Computed values

r2SCAN+U predicts that K2Mn(SeO4)2·2H2O (space group P-1, triclinic) has a B/G of 1.99, a vl of 4.17 km/s, a shear sound velocity of 2.29 km/s, an average speed of sound of 2.55 km/s, a characteristic Debye temperature Θ of 324 K and a minimum lattice thermal conductivity of 0.89 W/(m·K). DFT (r2SCAN) predicts that CaLa2HfO6 (space group R3, rhombohedral) has a B/G of 1.94, a vl of 5.41 km/s, a shear sound velocity of 2.99 km/s, an average speed of sound of 3.33 km/s, a characteristic Debye temperature Θ of 404 K and a minimum lattice thermal conductivity of 1.0 W/(m·K). DFT (r2SCAN) gives TaNb4Mo5 (space group P4/mmm, tetragonal) (remark: metallic, and in good metals electrons carry most of the heat) a B/G of 2.94, a vl of 5.71 km/s, a shear sound velocity of 2.76 km/s, an average speed of sound of 3.10 km/s, a characteristic Debye temperature Θ of 362 K and a minimum lattice thermal conductivity of 0.96 W/(m·K). r2SCAN+rVV10 predicts that CuGaP2Cl4 (space group Ccce, orthorhombic) has a B/G of 2.04, a vl of 2.88 km/s, a shear sound velocity of 1.57 km/s, an average speed of sound of 1.75 km/s, a characteristic Debye temperature Θ of 180 K and a minimum lattice thermal conductivity of 0.40 W/(m·K). DFT (r2SCAN) gives Hf6AgAs2 (space group P-62m, hexagonal) (remark: metallic, and in good metals electrons carry most of the heat) a B/G of 2.07, a vl of 4.27 km/s, a shear sound velocity of 2.32 km/s, an average speed of sound of 2.58 km/s, a characteristic Debye temperature Θ of 285 K and a minimum lattice thermal conductivity of 0.68 W/(m·K). DFT (r2SCAN) predicts that TiSiSe (space group P4/nmm, tetragonal) (remark: metallic, and in good metals electrons carry most of the heat) has a B/G of 1.16, a vl of 4.79 km/s, a shear sound velocity of 3.03 km/s, an average speed of sound of 3.34 km/s, a characteristic Debye temperature Θ of 383 K and a minimum lattice thermal conductivity of 0.90 W/(m·K). r2SCAN+rVV10 predicts that Ba2ScAs2 (space group Ibam, orthorhombic) (remark: metallic, and in good metals electrons carry most of the heat) has a B/G of 2.47, a vl of 3.66 km/s, a shear sound velocity of 1.88 km/s, an average speed of sound of 2.10 km/s, a characteristic Debye temperature Θ of 197 K and a minimum lattice thermal conductivity of 0.41 W/(m·K). DFT (r2SCAN) predicts that LaY2Pt9 (space group R-3m) (remark: metallic, and in good metals electrons carry most of the heat) has a B/G of 2.94, a vl of 4.18 km/s, a shear sound velocity of 2.02 km/s, an average speed of sound of 2.27 km/s, a characteristic Debye temperature Θ of 255 K and a minimum lattice thermal conductivity of 0.65 W/(m·K). DFT (r2SCAN) predicts that YCr4C4 (space group I4/m) (remark: metallic, and in good metals electrons carry most of the heat) has a B/G of 1.85, a vl of 7.64 km/s, a shear sound velocity of 4.28 km/s, an average speed of sound of 4.77 km/s, a characteristic Debye temperature Θ of 642 K and a minimum lattice thermal conductivity of 1.8 W/(m·K). r2SCAN+U predicts that Sr3CoRuO6 (space group C2/c, monoclinic) has a B/G of 1.95, a vl of 5.75 km/s, a shear sound velocity of 3.18 km/s, an average speed of sound of 3.54 km/s, a characteristic Debye temperature Θ of 442 K and a minimum lattice thermal conductivity of 1.2 W/(m·K). r2SCAN+rVV10 gives La2SiTe (space group R-3m, rhombohedral) (remark: metallic, and in good metals electrons carry most of the heat) a B/G of 1.72, a vl of 4.26 km/s, a shear sound velocity of 2.44 km/s, an average speed of sound of 2.71 km/s, a characteristic Debye temperature Θ of 253 K and a minimum lattice thermal conductivity of 0.50 W/(m·K). DFT (r2SCAN) predicts that Sr2AgN (space group Cmcm, orthorhombic) (remark: metallic, and in good metals electrons carry most of the heat) has a B/G of 1.79, a vl of 3.87 km/s, a shear sound velocity of 2.19 km/s, an average speed of sound of 2.44 km/s, a characteristic Debye temperature Θ of 251 K and a minimum lattice thermal conductivity of 0.55 W/(m·K). r2SCAN+rVV10 predicts that SiBiP (space group Cc, monoclinic) (remark: metallic, and in good metals electrons carry most of the heat) has a B/G of 2.19, a vl of 3.37 km/s, a shear sound velocity of 1.80 km/s, an average speed of sound of 2.01 km/s, a characteristic Debye temperature Θ of 205 K and a minimum lattice thermal conductivity of 0.45 W/(m·K). DFT (r2SCAN) predicts that PrGeSi (space group Imma) (remark: metallic, and in good metals electrons carry most of the heat) has a B/G of 3.69, a vl of 4.14 km/s, a shear sound velocity of 1.85 km/s, an average speed of sound of 2.09 km/s, a characteristic Debye temperature Θ of 221 K and a minimum lattice thermal conductivity of 0.55 W/(m·K). DFT (r2SCAN) predicts that BaCaMg2 (space group P4/mmm, tetragonal) (remark: metallic, and in good metals electrons carry most of the heat) has a B/G of 1.63, a vl of 3.79 km/s, a shear sound velocity of 2.20 km/s, an average speed of sound of 2.44 km/s, a characteristic Debye temperature Θ of 220 K and a minimum lattice thermal conductivity of 0.42 W/(m·K). r2SCAN+rVV10 predicts that alpha-InCl (space group P213) has a B/G of 3.45, a vl of 2.52 km/s, a shear sound velocity of 1.15 km/s, an average speed of sound of 1.30 km/s, a characteristic Debye temperature Θ of 127 K and a minimum lattice thermal conductivity of 0.29 W/(m·K). r2SCAN+rVV10 gives C12H21NO4 (space group P1) a B/G of 1.97, a vl of 3.66 km/s, a shear sound velocity of 2.01 km/s, an average speed of sound of 2.24 km/s, a characteristic Debye temperature Θ of 330 K and a minimum lattice thermal conductivity of 1.0 W/(m·K). r2SCAN+rVV10 gives C2H10N2O6P2Zn2 (space group P21/c, monoclinic) a B/G of 2.47, a vl of 4.53 km/s, a shear sound velocity of 2.32 km/s, an average speed of sound of 2.60 km/s, a characteristic Debye temperature Θ of 361 K and a minimum lattice thermal conductivity of 1.1 W/(m·K). DFT (r2SCAN) gives Li6CuB4O10 (space group P-1, triclinic) a B/G of 1.92, a vl of 6.67 km/s, a shear sound velocity of 3.70 km/s, an average speed of sound of 4.12 km/s, a characteristic Debye temperature Θ of 580 K and a minimum lattice thermal conductivity of 1.7 W/(m·K). DFT (r2SCAN) gives Ca6Rh2N (space group P21/c, monoclinic) (remark: metallic, and in good metals electrons carry most of the heat) a B/G of 2.15, a vl of 4.44 km/s, a shear sound velocity of 2.38 km/s, an average speed of sound of 2.66 km/s, a characteristic Debye temperature Θ of 270 K and a minimum lattice thermal conductivity of 0.60 W/(m·K). DFT (r2SCAN) predicts that BaLa2(Te3O8)(TeO3)2 (space group C2/c, monoclinic) has a B/G of 1.79, a vl of 3.85 km/s, a shear sound velocity of 2.18 km/s, an average speed of sound of 2.42 km/s, a characteristic Debye temperature Θ of 282 K and a minimum lattice thermal conductivity of 0.70 W/(m·K). r2SCAN+U predicts that pyroxmangite (MnSiO3) (space group P-1) has a B/G of 2.10, a vl of 6.57 km/s, a shear sound velocity of 3.55 km/s, an average speed of sound of 3.96 km/s, a characteristic Debye temperature Θ of 521 K and a minimum lattice thermal conductivity of 1.5 W/(m·K). DFT (r2SCAN) predicts that Ca2Ni2Al3 (space group C2/m, monoclinic) (remark: metallic, and in good metals electrons carry most of the heat) has a B/G of 1.58, a vl of 6.09 km/s, a shear sound velocity of 3.57 km/s, an average speed of sound of 3.95 km/s, a characteristic Debye temperature Θ of 443 K and a minimum lattice thermal conductivity of 1.0 W/(m·K). r2SCAN+rVV10 gives InGaSb2 (space group I-42d, tetragonal) a B/G of 1.81, a vl of 3.94 km/s, a shear sound velocity of 2.22 km/s, an average speed of sound of 2.47 km/s, a characteristic Debye temperature Θ of 233 K and a minimum lattice thermal conductivity of 0.47 W/(m·K).